Compound  Symmetry  Case  Theory  Result
Gd2Zr2O7  Fd-3m  -  r2SCAN, for its lowest face  E$_{surf}$ 1.06 J m-2
KCu3O4  Cmmm  -  r²SCAN  formation enthalpy -0.90 eV atom⁻¹
SrMg$_{3}$Ga$_{2}$  #12  (201) face  r²SCAN  workfunction 3.03 eV
Cs$_{2}$MgSiO$_{4}$  #36  -  r2SCAN+U  magnetic moment per atom 0.00 μB per atom